Simulation summary

Within a collision-limit estimate on r2SCAN-D4//PBE0-D3(BJ), the gas-phase reaction ZnMe(OAc) → ZnMe + OAc (remark: not checked against measurements) is found to have an upper bound on log10(k∞/s⁻¹) at 200 °C of -26.9, an upper bound on log10(k∞/s⁻¹) at 300 °C of -19.0 and an upper bound on log10(k∞/s⁻¹) at 400 °C of -13.5. the gas-phase reaction AlCl2(acac) → AlCl(acac) + Cl (acac: acetylacetonato) was studied in a collision-limit estimate on r2SCAN-D4//PBE0-D3(BJ) (remark: not checked against measurements), where its upper bound on log10(k∞/s⁻¹) at 200 °C equals -39.8, its upper bound on log10(k∞/s⁻¹) at 300 °C equals -29.8 and its upper bound on log10(k∞/s⁻¹) at 400 °C equals -22.8. the gas-phase reaction Si(SiCl3)(OMe)3 → Si(OMe)3 + SiCl3 was studied in a collision-limit estimate on CCSD(T)//PBE0-D3(BJ) (remark: not checked against measurements), where its upper bound on log10(k∞/s⁻¹) at 200 °C equals -18.5, its upper bound on log10(k∞/s⁻¹) at 300 °C equals -11.7 and its upper bound on log10(k∞/s⁻¹) at 400 °C equals -7.0. Within a collision-limit estimate on ωB97M-V//PBE0-D3(BJ), the gas-phase reaction TiF2(OH)2 → TiF2(OH) + OH (remark: not checked against measurements) is found to have an upper bound on log10(k∞/s⁻¹) at 200 °C of -29.6, an upper bound on log10(k∞/s⁻¹) at 300 °C of -21.4 and an upper bound on log10(k∞/s⁻¹) at 400 °C of -15.7. the gas-phase reaction AsCl2(NiPr2) → AsCl2 + NiPr2 was studied in a collision-limit estimate on PBE0-D3(BJ) (remark: not checked against measurements), where its upper bound on log10(k∞/s⁻¹) at 200 °C equals -6.0, its upper bound on log10(k∞/s⁻¹) at 300 °C equals -1.5 and its upper bound on log10(k∞/s⁻¹) at 400 °C equals 1.7. the gas-phase reaction [Y(OtBu)3]2 → 2 Y(OtBu)3 was studied in a collision-limit estimate on r2SCAN-D4//PBE0-D3(BJ) (remark: not checked against measurements), where its upper bound on log10(k∞/s⁻¹) at 200 °C equals -8.5, its upper bound on log10(k∞/s⁻¹) at 300 °C equals -2.8 and its upper bound on log10(k∞/s⁻¹) at 400 °C equals 1.1. the gas-phase reaction GeF2(OH)2 → GeF(OH)2 + F was studied in a collision-limit estimate on ωB97M-V//PBE0-D3(BJ) (remark: not checked against measurements), where its upper bound on log10(k∞/s⁻¹) at 200 °C equals -40.2, its upper bound on log10(k∞/s⁻¹) at 300 °C equals -30.2 and its upper bound on log10(k∞/s⁻¹) at 400 °C equals -23.1. Within a collision-limit estimate on ωB97M-V//PBE0-D3(BJ), the gas-phase reaction Zr(MeCp)(OH)3 → Zr(MeCp)(OH)2 + OH (remark: not checked against measurements) is found to have an upper bound on log10(k∞/s⁻¹) at 200 °C of -36.2, an upper bound on log10(k∞/s⁻¹) at 300 °C of -26.8 and an upper bound on log10(k∞/s⁻¹) at 400 °C of -20.2. the gas-phase reaction [In(OiPr)]2 → 2 In(OiPr) was studied in a collision-limit estimate on PBE0-D3(BJ) (remark: not checked against measurements), where its upper bound on log10(k∞/s⁻¹) at 200 °C equals 3.6, its upper bound on log10(k∞/s⁻¹) at 300 °C equals 6.4 and its upper bound on log10(k∞/s⁻¹) at 400 °C equals 8.4. Within a collision-limit estimate on ωB97M-V//PBE0-D3(BJ), the gas-phase reaction V(SMe)4 → V(SMe)3 + SMe (remark: not checked against measurements; unsure, as CCSD(T) disagrees) is found to have an upper bound on log10(k∞/s⁻¹) at 200 °C of -5.6, an upper bound on log10(k∞/s⁻¹) at 300 °C of -1.2 and an upper bound on log10(k∞/s⁻¹) at 400 °C of 1.9. Within a collision-limit estimate on ωB97M(2)//PBE0-D3(BJ), the gas-phase reaction AlMe3(py) → AlMe3 + pyridine (py: pyridine) (remark: not checked against measurements) is found to have an upper bound on log10(k∞/s⁻¹) at 200 °C of 6.4, an upper bound on log10(k∞/s⁻¹) at 300 °C of 8.5 and an upper bound on log10(k∞/s⁻¹) at 400 °C of 9.9. the gas-phase reaction SiF3(NHMe) → SiF3 + NHMe was studied in a collision-limit estimate on r2SCAN-D4//PBE0-D3(BJ) (remark: not checked against measurements), where its upper bound on log10(k∞/s⁻¹) at 200 °C equals -29.2, its upper bound on log10(k∞/s⁻¹) at 300 °C equals -20.8 and its upper bound on log10(k∞/s⁻¹) at 400 °C equals -15.0. the gas-phase reaction Co(iPrCp)2 → Co(iPrCp) + iPrCp was studied in a collision-limit estimate on ωB97M(2)//PBE0-D3(BJ) (remark: not checked against measurements; far from the other functionals; a ground state's spin is unsure), where its upper bound on log10(k∞/s⁻¹) at 200 °C equals -30.1, its upper bound on log10(k∞/s⁻¹) at 300 °C equals -21.0 and its upper bound on log10(k∞/s⁻¹) at 400 °C equals -14.6. Within a collision-limit estimate on ωB97M(2)//PBE0-D3(BJ), the gas-phase reaction TeHEt → TeH + Et (remark: not checked against measurements; spin-orbit coupling is treated only roughly) is found to have an upper bound on log10(k∞/s⁻¹) at 200 °C of -6.3, an upper bound on log10(k∞/s⁻¹) at 300 °C of -2.1 and an upper bound on log10(k∞/s⁻¹) at 400 °C of 0.8. the gas-phase reaction SiMe3(NEtMe) → SiMe2(NEtMe) + Me was studied in a collision-limit estimate on ωB97M-V//PBE0-D3(BJ) (remark: not checked against measurements), where its upper bound on log10(k∞/s⁻¹) at 200 °C equals -24.0, its upper bound on log10(k∞/s⁻¹) at 300 °C equals -16.6 and its upper bound on log10(k∞/s⁻¹) at 400 °C equals -11.4. the gas-phase reaction SnMe2 → SnMe + Me was studied in a collision-limit estimate on CCSD(T)//PBE0-D3(BJ) (remark: not checked against measurements; spin-orbit coupling is treated only roughly), where its upper bound on log10(k∞/s⁻¹) at 200 °C equals -8.0, its upper bound on log10(k∞/s⁻¹) at 300 °C equals -3.6 and its upper bound on log10(k∞/s⁻¹) at 400 °C equals -0.5. Within a collision-limit estimate on ωB97M(2)//PBE0-D3(BJ), the gas-phase reaction Hf(OH)(OMe)3 → Hf(OMe)3 + OH (remark: not checked against measurements) is found to have an upper bound on log10(k∞/s⁻¹) at 200 °C of -40.6, an upper bound on log10(k∞/s⁻¹) at 300 °C of -30.3 and an upper bound on log10(k∞/s⁻¹) at 400 °C of -23.1. the gas-phase reaction TiCpCl3 → TiCpCl2 + Cl was studied in a collision-limit estimate on CCSD(T)//PBE0-D3(BJ) (remark: not checked against measurements), where its upper bound on log10(k∞/s⁻¹) at 200 °C equals -20.8, its upper bound on log10(k∞/s⁻¹) at 300 °C equals -14.0 and its upper bound on log10(k∞/s⁻¹) at 400 °C equals -9.2. Within a collision-limit estimate on r2SCAN-D4//PBE0-D3(BJ), the gas-phase reaction [Ge(NMe2)2]2 → 2 Ge(NMe2)2 (remark: not checked against measurements; at the collision or kT/h limit) is found to have an upper bound on log10(k∞/s⁻¹) at 400 °C of 13.1. the gas-phase reaction ZrCp(OH)3 → ZrCp(OH)2 + OH was studied in a collision-limit estimate on ωB97M-V//PBE0-D3(BJ) (remark: not checked against measurements), where its upper bound on log10(k∞/s⁻¹) at 200 °C equals -37.7, its upper bound on log10(k∞/s⁻¹) at 300 °C equals -28.3 and its upper bound on log10(k∞/s⁻¹) at 400 °C equals -21.8. Within a collision-limit estimate on PBE0-D3(BJ), the gas-phase reaction [Pb(NH2)2]2 → 2 Pb(NH2)2 (remark: not checked against measurements) is found to have an upper bound on log10(k∞/s⁻¹) at 200 °C of 3.1, an upper bound on log10(k∞/s⁻¹) at 300 °C of 6.0 and an upper bound on log10(k∞/s⁻¹) at 400 °C of 8.1. the gas-phase reaction ZrEt(NMe2)3 → ZrEt(NMe2)2 + NMe2 was studied in a collision-limit estimate on CCSD(T)//PBE0-D3(BJ) (remark: not checked against measurements), where its upper bound on log10(k∞/s⁻¹) at 200 °C equals -22.7, its upper bound on log10(k∞/s⁻¹) at 300 °C equals -15.3 and its upper bound on log10(k∞/s⁻¹) at 400 °C equals -10.1. Within a collision-limit estimate on CCSD(T)//PBE0-D3(BJ), the gas-phase reaction [Al(NCO)3]2 → 2 Al(NCO)3 (remark: not checked against measurements) is found to have an upper bound on log10(k∞/s⁻¹) at 200 °C of -2.0, an upper bound on log10(k∞/s⁻¹) at 300 °C of 1.8 and an upper bound on log10(k∞/s⁻¹) at 400 °C of 4.5. the gas-phase reaction NiCl2(CO) → NiCl2 + CO was studied in a collision-limit estimate on ωB97M-V//PBE0-D3(BJ) (remark: not checked against measurements; a ground state's spin is unsure), where its upper bound on log10(k∞/s⁻¹) at 200 °C equals 11.0, its upper bound on log10(k∞/s⁻¹) at 300 °C equals 11.8 and its upper bound on log10(k∞/s⁻¹) at 400 °C equals 12.4.